compound  space group  system  method  remark  result
amorphous In-Ga-Zn oxide (In:Ga:Zn = 2:3:1)  -  O atom (bonded to 2 Ga and 1 Zn; 3.09 Å from the defect) at an O vacancy (charge 0; the missing O was bonded to 2 In, 1 Ga and 1 Zn; nearest metals Zn at 1.6 Å, Ga at 1.7 Å, In at 2.4 Å, In at 2.6 Å and In at 3.5 Å)  DFT-r2SCAN  such values missed their lab check; a learned potential made the glass  ¹⁷O quadrupole coupling constant (C_Q) 4.79 MHz; asymmetry η<sub>Q</sub> of the quadrupole coupling tensor 0.22
CdMg<sub>3</sub>Te<sub>4</sub>  P-43m  H-on-Te substitution (H<sub>Te</sub>), atomically ordered alloy, growth limit most favourable to defect formation, hydrogen and tellurium chemical potentials of -0.71 and -1.03 eV, respectively, measured from the elements  r2SCAN+rVV10 with HSE06 band edges  not checked against measurements  defect formation energy at the valence band maximum (q = +1) 1.11 eV; defect formation energy at the valence band maximum (q = -1) 4.83 eV; defect formation energy at the valence band maximum (q = -2) 8.12 eV; defect formation energy with E<sub>F</sub> halfway between the VBM and CBM 2.49 eV
a-HfO<sub>2</sub> between two Ti<sub>3</sub>AlC(001) contacts  -  O atom (bonded to 4 Hf at 2.03 to 2.46 Å; 3.2 Å from the defect's centre; 4.5 Å into the amorphous HfO2 from the electrode's outer plane) at Cl on O's site (1.9 Å into the amorphous HfO2 from the electrode's outer plane) in a stack  r2SCAN ΔSCF  atoms' shifts narrowly missed their lab check; one small model of the interface; the stack's own moments are left out; the shift's zero is unsure by a few tenths of an eV  O 1s core-level shift relative to the mean binding energy 3 to 5.5 Å from the metal in defect-free amorphous HfO<sub>2</sub> -0.18 eV
H-covered Si(111)  -  reaction SiH3CH3(g) + H* → SiH2CH3* + H2(g) (exchange with a surface group; the two bonds swap partners) at a surface Si atom, 1.15 nm² cell  r2SCAN+rVV10  not checked against measurements  E<sub>ads</sub> before reaction (negative = bound) -0.15 eV; net reaction energy including product desorption, from separated reactants to separated products -0.20 eV; E(adsorbed products) − E(separated reactants), before desorption -0.22 eV; energy of desorption of the gaseous product 0.02 eV
amorphous indium gallium oxide with an atomic In:Ga ratio of 1:5  -  O atom (of a hydroxyl; neighbours Ga at 1.83 Å (which has 4 O), Ga at 2.07 Å (5 O); H at 0.983 Å; 0.98 Å from the defect) at interstitial H (charge +1; as a hydroxyl; nearest metals Ga at 2.3 Å, Ga at 2.6 Å, Ga at 2.6 Å, Ga at 2.7 Å and Ga at 2.9 Å), spectrum broadened by 1 eV, photon energies calibrated using the experimental ZnO peak  r2SCAN with a full core hole  not checked against measurements; a learned potential made the glass  oxygen K-edge photoabsorption cross section at peak 1 of 3 0.89 Mb; σ<sub>abs</sub> at O K-edge peak 2 of 3 1.31 Mb; oxygen K-edge X-ray absorption cross section at peak 3 of 3 0.38 Mb
W-N bond-breaking reaction in wet etching of an oxidized tungsten nitride surface (modeled as the cluster WO<sub>2</sub>(OH)-NHWO<sub>2</sub>OH) by aqueous OH⁻  -  1 M etchant, +3 explicit H2O, hydrolytic cleavage  ωB97M-V/SMD//B3LYP-D4  this method missed its lab check; the metal has fewer neighbors than in many solids, so may react far more easily than its film; the metal may hold too few waters; ωB97M-V's barriers on metals are below measured ones; forms with a further bridge, which can be much lower, were left out  in vacuo electronic energy contribution to the free energy of activation at 25 °C 2.5 kJ/mol; implicit-solvent correction to the activation free energy at 25 °C 20.2 kJ/mol; ZPE part of the Gibbs barrier (25 °C) -7.2 kJ/mol; thermal enthalpy part of the Gibbs energy barrier at 25 °C 0.0 kJ/mol; entropy correction (-TΔS) to the Gibbs activation energy at 25 °C -0.8 kJ/mol
a bilayer of SnSSe (S-Sn-Se from the bottom) on PtSe2 in AbC BaC stacking  -  sites lettered from the bottom, anions in capitals, strained to a common lattice  rev-vdW-DF2 with spin-orbit coupling  not checked against measurements  computed VBM–CBM gap 0.2 eV
amorphous InGaZnO4 (cooled at 270 K/ps)  -  O atom (bonded to 1 In and 2 Zn; 3.42 Å from the defect) at interstitial H (charge -1; as a hydroxyl; nearest metals In at 2.4 Å, In at 2.6 Å, Zn at 2.6 Å, Zn at 2.8 Å and Ga at 2.9 Å)  HSE06 on r2SCAN geometries  such values missed their lab check; a learned potential made the glass; it may ionize in a larger cell; metals trap two of the electrons, and in HSE06 such forms are almost never as stable as charge +1; includes a lasting rearrangement of the glass  ¹⁷O quadrupole coupling constant (C_Q) 2.64 MHz
2L In<sub>2</sub>S<sub>3</sub> (α-In<sub>2</sub>Se<sub>3</sub> type, fourfold sides outward, AbBcA BaCcB)  -  under a normal load of 1 GPa, stacking sequence read from the bottom, uppercase = anion  r2SCAN+rVV10  not checked against measurements; a layer's own planes slip at some shifts, so it may keep its form only by symmetry  valence band maximum with respect to the top-side vacuum level, at 0.39 of the Γ→K distance -5.563 eV; fraction of the VBM state localized on layer 1 from the bottom 50 %; fraction of the VBM state localized on layer 2 from the bottom 50 %; conduction band edge at Γ with respect to the vacuum level above the slab -4.225 eV; fraction of the CBM probability density in layer 1 from the bottom 52 %; fraction of the CBM probability density in layer 2 from the bottom 48 %
Hf2=O• dangling bond near the a-HfO<sub>2</sub>/1L MoS<sub>2</sub> interface  -  1.5 Å into the amorphous HfO2 from interface 2, total charge 0, reaction: O-H + H′2 → O-H′ + HH′  HISS  one path at one site in one model; may include a change elsewhere in the stack; not checked against measurements  initial-state energy E<sub>IS</sub> referenced to the isolated neutral passivated dangling bond and H<sub>2</sub>(g) 0.19 eV; TS energy vs. isolated neutral passivated site + H<sub>2</sub>(g) 2.32 eV; final-state energy relative to the isolated neutral passivated site and gas-phase H<sub>2</sub> 0.47 eV
4H-silicon carbide  -  vacant C site neighboring a Si-on-C antisite (Va<sub>C</sub>–Si<sub>C</sub>), global-minimum configuration found for each charge state  DD-r2SCAN  not checked against measurements  lowest of the three principal elastic dipole components, charge +2, Fermi level pinned to the VBM (positive = lattice dilation) 13.2 eV; elastic dipole tensor, middle principal component, q = +2, E<sub>F</sub> at VBM, positive if the defect expands the lattice 22.6 eV; maximum eigenvalue of the elastic dipole tensor P<sub>ij</sub> for q = +2 and E<sub>F</sub> = E<sub>VBM</sub> (positive = expansive) 27.5 eV
Cl-decorated V_O near the interface of HfO<sub>2</sub>/SiO<sub>2</sub>/Si(001)  -  0.1 Å deep in a-SiO<sub>2</sub> from interface 1 (top (001) surface of Si)  TASK  one site in one model; one charge is only metastable; the passivant doesn't stay bonded at the defect; its rebonding leaves an atom further out short of a bond; the same calculation in HSE06 missed its lab check  ε(+1/0) − E<sub>VBM</sub>, Si -0.46 eV
a-SiO<sub>2</sub> with 2.1 OSiMe3/nm² and 2.1 OH/nm²  -  surface C atom (bonded to 3 H, and to C of the adsorbate; level with the adsorbate-free surface's top heavy atom) beside reacted CO (turned into C2H3O (with CH3 from the slab, on Si)), adsorbed at a surface density of 0.69 × 10¹⁴ per cm²  r2SCAN+rVV10  one small patch, and a learned potential made the glass; the surface is metastable, as it has a lower form; other products may be lower  smallest bonded C–H distance 1.09 Å; maximum C–H bond length 1.10 Å; carbon–carbon bond length to the adsorbed species 1.50 Å
wurtzite InN  P63mc  K on In's site  DD-RSH-CAM  this charge state isn't settled  distance between K and its nearest neighbor N in the +4 charge state 2.49 Å; K dopant offset from the lattice site at q = +4 0.90 Å; distance between K and its nearest neighbor N in the +3 charge state 2.48 Å; K dopant offset from the lattice site at q = +3 0.79 Å; distance between K and its nearest neighbor N in the +1 charge state 2.48 Å; K dopant offset from the lattice site at q = +1 0.14 Å
hydroxylated monoclinic HfO2(-111), with 2.3 terminal OH and 2.3 bridging OH per nm²  -  C atom (in C6H14O2Ti; bonded to H, O and 2 C; C-O 1.42 Å, C-C 1.52 Å) of the adsorbed product of the step O-H* + O-Ti(OiPr)3* → (O)2Ti(OiPr)2* + iPrOH (earlier: Ti(OiPr)4 binds at O-H and loses OiPr as iPrOH), coverage 0.76 per nm²  r2SCAN on r2SCAN+rVV10 geometries  the product may have lower forms  Bader effective charge of carbon in the ground state 0.59 e; final-state partial charge on C from Bader analysis, including the charge of the core hole -0.52 e; increase in the adsorbate's Bader electron population with the core hole (an overestimate of the charge transfer) 0.19
gas-phase proton-transfer reaction MoOCl<sub>3</sub>F + HF → MoOCl<sub>2</sub>F<sub>2</sub> + HCl  -  -  PW6B95-D3(BJ)//ωB97X-D3(BJ)  the same calculation in ωB97M-V missed its lab check on activation energies  activation enthalpy at 298 K relative to the separated reactants on the singlet surface 28.1 kJ/mol
cubic Y2O3  Ia-3  Ca on Y's site, charge 0, spin 1/2, on the Y site with 6 O at a mean 2.28 Å, about C1 symmetry, nucleus: Y with 6 O at 2.17 to 2.53 Å, 2.53 Å from the atom with the most spin  DFT-HSE06  a lower, rearranged state exists  Voronoi spin population of the atom -0.002 electrons; N<sub>s</sub>↑ − N<sub>s</sub>↓ in the atom's PAW sphere -0.002 electrons; p-orbital spin population in the atom's PAW sphere 0.003 electrons; d-projected spin magnetization within the atom's PAW sphere -0.005 electrons; N<sub>f</sub>↑ − N<sub>f</sub>↓ in the atom's PAW sphere 0.004 electrons
amorphous phase of In-Ga-Zn-O with 1:1:2 cation stoichiometry  -  O atom (neighbours Ga at 1.86 Å (which has 4 O), In at 2.09 Å (5 O), In at 2.19 Å (6 O); 2.49 Å from the defect) at interstitial H (charge -1; as H on metal; nearest metals Zn at 1.6 Å, In at 1.9 Å, Ga at 2.5 Å, Ga at 3.0 Å and Ga at 3.4 Å)  r2SCAN ΔSCF  not checked against measurements; a learned potential made the glass; usually not the lowest form at this charge; includes a lasting rearrangement of the glass; without the cell's charged background, about 0.2 eV higher per unit of positive charge  O 1s core-level shift (CLS) from the mean O binding energy in the pristine film -0.45 eV
BN  F-43m  interstitial H next to interstitial H, charge +1, spin 1/2, about C3v symmetry, nucleus: H with 1 B at 1.31 Å, part of the defect and with the most spin  PBEsol on HSE06 geometries  this charge is never the stable one  ¹H isotropic hyperfine coupling constant 760 MHz; electron–nuclear dipolar coupling A<sub>dip</sub> of ¹H (A∥ = A<sub>iso</sub> + 2A_dip) 24.8 MHz; Voronoi spin population of the atom 0.297 electrons
gaseous PCl2(OSiMe3)  -  name: dichloro(trimethylsiloxy)phosphine  binary-encounter-Bethe (BEB) theory on Hartree-Fock orbitals with an ωB97M-V threshold  this method missed its lab check  peak electron-impact total ionization cross section (TICS) 21.4 Å²
amorphous indium zinc oxide with an atomic In:Zn ratio of 5:1  -  O atom (bonded to 3 In; 3.16 Å from the defect) at an O vacancy holding one H (charge +1; as H on metal; the missing O was bonded to 3 In; nearest metals In at 1.9 Å, In at 2.0 Å, In at 2.1 Å, Zn at 3.5 Å and In at 3.5 Å)  HSE06 on r2SCAN geometries  such values missed their lab check; a learned potential made the glass  ¹⁷O quadrupole coupling constant (C_Q) 6.03 MHz
AlTi<sub>2</sub>C  P6<sub>3</sub>/mmc  Mₙ₊₁AXₙ structure, (10-10) plane sheared along [-12-10], remaining stresses relaxed to zero  RPBE  the same calculation in r2SCAN missed its lab check  ideal shear strength (first maximum of the true stress) 17.7 GPa
gas-phase proton-transfer reaction InCl<sub>3</sub> + PH<sub>3</sub> → In(PH<sub>2</sub>)Cl<sub>2</sub> + HCl  -  -  ωB97X-D3(BJ)  -  distance between the In and Cl atoms of the reacting bond in the first reactant 2.28 Å; In–Cl Mayer bond order in the first reactant (reacting bond) 1.06; net charge on the In atom in reactant 1 by Hirshfeld partitioning 0.67 e; length of the hydrogen–phosphorus bond that reacts in the second reactant 1.42 Å; H–P Mayer bond order in the second reactant (reacting bond) 0.98
bare Fe(100) surface  -  recoil ejection of Fe from the surface, outermost Fe atom (9 Fe–Fe bonds to the surface) given a recoil energy of 5.865 eV along the outward normal, 0.65 nm² cell, 0 K, single trajectory  r2SCAN molecular dynamics  -  local magnetic moment in the atomic spheres of the Fe at 13.22 fs 3.33 μB; local magnetic moment in the atomic spheres of the Fe at 24.24 fs 3.43 μB; local magnetic moment in the atomic spheres of the Fe at 39.38 fs 3.46 μB; local magnetic moment in the atomic spheres of the Fe at 54.33 fs 3.49 μB; local magnetic moment in the atomic spheres of the Fe at 76.26 fs 3.55 μB; local magnetic moment in the atomic spheres of the Fe at 103.95 fs 3.60 μB
amorphous phase of In-Ga-Zn-O with 4:1:1 cation stoichiometry  -  O atom (bonded to 1 In, 1 Ga and 2 Zn; 3.90 Å from the defect) at interstitial H (charge -1; as a hydroxyl; nearest metals Zn at 2.4 Å, In at 2.7 Å, In at 3.1 Å, Ga at 3.1 Å and Ga at 3.2 Å)  LAK on r2SCAN geometries  such values missed their lab check; a learned potential made the glass; it may ionize in a larger cell; metals trap two of the electrons, and in HSE06 such forms are almost never as stable as charge +1; includes a lasting rearrangement of the glass  ¹⁷O quadrupole coupling constant (C_Q) -3.30 MHz
amorphous indium zinc oxide with an atomic In:Zn ratio of 1:2  -  Zn atom (with a share of the trapped electrons; neighbours O at 2.00, 2.08 and 2.24 Å; nearest metal Zn at 2.44 Å; 1.53 Å from the defect) at an O vacancy (charge 0; the missing O was bonded to 3 Zn; nearest metals Zn at 1.5 Å, Zn at 1.7 Å, Zn at 1.7 Å, Zn at 2.9 Å and Zn at 3.2 Å)  r2SCAN ΔSCF  not checked against measurements; a learned potential made the glass  Zn 2p core-level shift (CLS) from the mean Zn binding energy in the pristine film 0.35 eV
a single Co adatom at an A step (with a square microfacet) of Os(0001)  -  -  transition-state theory on PBEsol with r2SCAN+rVV10's prefactor  the same calculation in r2SCAN+rVV10 missed its lab check on barriers  intralayer hop rate per path on the terrace, 25 °C 81000 s⁻¹; intralayer hop rate per path on the terrace, 100 °C 2.7e+06 s⁻¹; intralayer hop rate per path on the terrace, 250 °C 1.5e+08 s⁻¹; intralayer hop rate per path on the terrace, 400 °C 1.4e+09 s⁻¹
hexagonal La2O3  P-3m1  Co on La's site, charge -1, spin 3/2, about C3v symmetry, nucleus: La with 7 O at 2.33 to 2.81 Å, 3.3 Å from the atom with the most spin, mean of 3 alike  PBEsol on HSE06 geometries  -  Voronoi spin population of the atom 0.000 electrons
fourth intermediate in the aqueous cleavage of the Si-O bond of SiF3-OSiH3 (a cluster model of SiO2) by H3PO4  -  2 further explicit waters, etchant at 1 mol/L, associative path; at this point: adduct  B3LYP-D4/C-PCM  -  Si–O distance to the leaving group 1.944 Å
amorphous In-Ga oxide (In:Ga = 3:1)  -  O atom (bonded to 3 In and 1 Ga; 3.93 Å from the defect) at an O vacancy holding two H (charge 0; as two H on metals; the missing O was bonded to 3 In and 1 Ga; nearest metals In at 2.1 Å, Ga at 2.2 Å, In at 2.3 Å, In at 2.4 Å and In at 3.3 Å)  DFT-r2SCAN  not checked against measurements; a learned potential made the glass; with the core hole its sign may differ  initial-state O 1s binding energy relative to the average for oxygen in the defect-free film -0.10 eV; change in the atom's initial-state O 1s binding energy on introducing the defect 0.11 eV
gaseous Ti(OMe)4(OMe2)  -  name: (dimethyl ether)tetramethoxotitanium  ωB97M-V without VV10//ωB97X-D3(BJ)  not checked against measurements  isotropic static electronic polarizability 20.9 Å3
PtAl2  Fm-3m  interstitial Br, most stable site, Br takes a site of Pt and pushes that atom out, Br next to 8 Al and 1 Pt, host Pt displaced off the lattice sites, Br taken from Br2 gas  PBEsol on rescaled r2SCAN geometries  not checked against measurements; the lowest interstitial has a host atom off its site, which may take a high barrier to reach; in the undisturbed crystal it would dissolve less, bind to vacancies much more strongly and perhaps move faster  heat of solution without zero-point correction 0.82 eV; impurity solution energy after r2SCAN zero-point correction 0.83 eV